Simulation summary

- ZrOF2 (space group Pca21): HSE06 calculated least direct gap 6.05 eV, calculated band gap with spin-orbit coupling 5.94 eV
- ZrPtAu (space group Cmcm): r2SCAN permittivity at 633 nm (ε1) 14, permittivity at 633 nm (ε2) 12
- SrCu2Al5 (space group Immm): r2SCAN bulk modulus 82 GPa
- Mn$_{12}$SiP$_{3}$ (space group P1): r2SCAN magnetic moment 0.00 μB/atom
- Nb$_{6}$W (space group R-3): r2SCAN elastic constant (C15) 19.7 GPa
- Sc$_{5}$Rh$_{6}$Al (space group Immm): r2SCAN resistivity times mean free path along worst axis 27.5 ×10⁻¹⁶ Ω m²
- K$_{5}$La$_{4}$Si$_{4}$O$_{16}$F (space group I-4): r²SCAN shifted to the HSE06 gap refractive index at 589 nm (across c) 1.74, refractive index at 589 nm (along c) 1.73
- CsHoS2 (space group P63/mmc): HSE06 (remark: 4f levels left out) calculated band gap 3.07 eV